Calculated properties

ScCu6Au6 (Immm)
functional: r2SCAN
mean interband ε″ (800–2500 nm): 52

ordered LiMg0.5Zn0.5Cl3 (R3)
functional: HSE06
computed direct gap Eg^dir: 5.65 eV
computed energy gap including spin-orbit interaction: 5.62 eV

Li8OBr3Cl3 (R-3m)
functional: r2SCAN
electron density-of-states effective mass: 0.54 m₀
conduction band effective density of states Nc at 300 K: 9.9e+18 per cm³
splitting between the lowest and second-lowest conduction bands: 1.26 eV
effective mass of holes: 1.7 m₀
mdh*: 3.9 m₀
effective valence band density of states (300 K): 1.9e+20 per cm³

Cs3GaTe4 (Imm2)
functional: r2SCAN+rVV10
unscreened Drude plasma energy: 2.30 eV
minimum unscreened ħω_p over polarizations: 0.33 eV
lowest bulk plasmon energy: 8.95 eV
opaque-surface solar absorptance α_sol: 75 %
visible light transmittance of a 10 nm film: 86 %
width of the energy range where the principal components of Re ε differ in sign: 1.05 eV

ZrPd4In3 (P4/mmm)
functional: r2SCAN
optical absorption per unit volume of a small spherical particle in water between 400 and 700 nm: 14 μm²/μm³
optical absorption per unit volume of a small spherical particle in water between 700 and 1350 nm: 8.1 μm²/μm³

Bi3GaS6 (Cmc21)
functional: r2SCAN+rVV10
conduction-band effective mass: 0.43 m₀

MgCrP2O7 (P21/c)
functional: r2SCAN+U
electron mass parallel to the b-axis: 6.4 m₀

Ag3Ga2Al4 (P-1)
functional: r2SCAN
enthalpy of formation: 0.1 eV per atom

Hf6PtSb2 (P-62m)
functional: r2SCAN
enthalpy of formation: -0.7 eV per atom

NaAl2WO6 (C2/c)
functional: r2SCAN+U shifted to the HSE06 gap
n∞: 1.91
ion-clamped dielectric constant: 3.64
index of refraction at 589 nm: 1.96
zero-frequency electronic birefringence Δn(0): 0.176
birefringence Δn at 589 nm: 0.207
threshold energy for direct absorption of 1 per micrometer: 2.66 eV

Ca2AcSbO6 (Pc)
functional: r2SCAN shifted to the HSE06 gap
threshold energy for direct absorption of 1 per micrometer: 5.88 eV
computed offset of the absorption onset above the band gap: 0.37 eV
threshold energy for direct absorption of 10 per micrometer: 6.34 eV
direct absorption coefficient at 589 nm: 0.00 per μm
limiting efficiency of a 0.5-micrometre-thick solar cell based on the direct absorption spectrum: 0.0 %

CsLaTe3O8 (P-1)
functional: r2SCAN
tellurium 5s occupation number per atom: 1.3
centroid of the occupied Te 5s PDOS (E_VBM = 0): -7.90 eV
tellurium 5p occupation number per atom: 1.9
centroid of the occupied Te 5p PDOS (E_VBM = 0): -4.01 eV
oxygen 2p occupation number per atom: 5.0
centroid of the occupied O 2p PDOS (E_VBM = 0): -2.25 eV

Hf4Bi2AsP (P-3m1)
functional: r2SCAN
real dielectric function ε1(633 nm): 5.4
ε2 at 633 nm: 15

Na2Ho2B2TeO10 (P21/c)
functional: r2SCAN
remark: 4f levels left out
energy above the hull (EAH): 0.0 meV atom⁻¹
crystallographic density Dx: 5.62 g cm⁻³
formation enthalpy with spin-orbit coupling: -2.660 eV per atom

Sr2Ir(OH)8 (P21/c)
functional: r2SCAN
magnetisation μ0M: 0.065 T

Ba2SrAs4 (Fdd2)
functional: r2SCAN+rVV10
band-gap shift per unit pressure: -42.1 meV/GPa
computed bandgap volume deformation potential αV: 1.61 eV
computed slope of the minimum direct gap vs. ln(V/V0): 1.61 eV
inverse volume compressibility: 38.3 GPa

Ba2FeSnO6 (Fm-3m)
functional: r2SCAN+U
wavelength of the reflectance dip: 600 nm
reflectance at the local minimum of the reflection spectrum: 2 %

CsPuH2F6 (C2/c)
functional: r2SCAN
modulus of the Pu atomic spin moment with SO coupling: 4.29 μ_B

TlInBi (P-6m2)
functional: r2SCAN+rVV10
closest In–Bi contact distance: 3.21 Å
shortest Tl–Tl bond length: 3.28 Å

NiRhO4 (Cmmm)
functional: r2SCAN+U
wavelength of the reflectance dip: 440 nm
reflectance at the local minimum of the reflection spectrum: 25 %

Sc4PS3 (I4/mmm)
functional: r2SCAN
real dielectric function ε1(633 nm): -2.0
ε2 at 633 nm: 2.0

Rh2SiSb (Pmc21)
functional: r2SCAN
CIELAB lightness L*: 76
colour parameter a*: -3
CIE 1976 b* coordinate: 1
chroma C*: 4

LaRu2Sn2B (P4/mmm)
functional: r2SCAN
plasma frequency: 3.61 eV
square root of the mean-square Fermi velocity: 4.99 ×10⁵ m/s
ρλ: 20.2 ×10⁻¹⁶ Ω m²
ωp,min: 3.20 eV
plasma frequency along the direction where it is highest: 4.31 eV
electrical resistivity times electron mean free path (ρ·λ) for transport along the best axis: 15.0 ×10⁻¹⁶ Ω m²

ScMg2Au (P4mm)
functional: r2SCAN
optical absorption per unit volume of a small spherical particle in water between 400 and 700 nm: 18 μm²/μm³
optical absorption per unit volume of a small spherical particle in water between 700 and 1350 nm: 4.6 μm²/μm³